Simulation summary

## hexagonal Hf$_4$ZnSnN$_2$ [P$\bar{6}$m2]
r2SCAN meta-GGA results
optical reflectivity R at 450 nm: 51 %
optical reflectivity R at 550 nm: 51 %
optical reflectivity R at 633 nm: 55 %
optical reflectivity R at 650 nm: 55 %

## tetragonal La$_2$PdAu$_3$Ga$_4$ [P$\bar{4}$m2]
r2SCAN meta-GGA results
optical reflectivity R at 450 nm: 46 %
optical reflectivity R at 550 nm: 59 %
optical reflectivity R at 633 nm: 59 %
optical reflectivity R at 650 nm: 60 %